- ZnHgBe2S4 (Cm): SevenNet-l3i5 (machine-learned potential) bulk modulus 73 GPa
- HgAu2SiTe4 (I-42m): PBEsol+U bulk modulus 55 GPa